First-principles data

formula & space group & theory & cell volume per atom [Å³/atom] \\
\hline
ordered MoS0.5Se1.5 & #164 & PET-OMat-S+D3(BJ) (machine-learned potential) & 19 \\
LaNiHgSi & Cmmm & PET-OMat-S (machine-learned potential) & 21 \\